hybrid DFT (HSE06) run on Ca16GaAl23O52 [I-4] finished: calculated electronic band gap = 5.52 eV
HSE06 with spin-orbit coupling where it matters, at 300 K run on marcasite-type ruthenium diphosphide [Pnnm] finished: density of states effective mass of holes calculated with the HSE06 hybrid functional = 0.84 m_e
r2SCAN+rVV10 run on Rb2SbBr5 [I4mm] finished: B_0 = 13 GPa
DFT (r2SCAN) run on Gd2AgIn3(101) slab [Pmm2] finished: γ_surf = 1.00 J m-2
DFT (r2SCAN) run on rock-salt YP [Fm-3m] finished: magnetic moment per atom = 0.00 μ_B/atom
PBE0 run on Mg3Al4Mo(HPO4)4(PO4)4·8H2O [P1] (remark: the magnetic order is undecided) finished: magnetic moment per atom = 0.05 μ_B/atom
r2SCAN+rVV10 run on tantalum monoboride (TaB) [Cmcm], (131) surface finished: workfunction = 3.81 eV; vs expt.: TaB (Cmcm): work function = 2.9 eV
DFT (r2SCAN) run on β-zirconium oxyphosphate finished: modulus of elasticity in shear = 66 GPa, elastic modulus = 173 GPa
RPBE run on HfPd4Au4(301) slab [I4/mmm] finished: γ_surf = 1.00 J m-2
r2SCAN+U run on In3VO6 [R-3], (11-20) surface (remark: with the H2O split) finished: E_ads(H2O) on a metal or metalloid ion = -1.27 eV, adsorption energy difference (CO minus H2O) at a metal or metalloid cation site = 0.89 eV
hybrid DFT (HSE06) run on PbBi2Nb2O9 [Cmc21] finished: magnetic moment per atom = 0.00 μ_B/atom
r2SCAN+rVV10 run on TlIn5Se7 [P21/m], neutral Tl vacancy finished: change in net magnetic moment per vacancy = 0.00 μ_B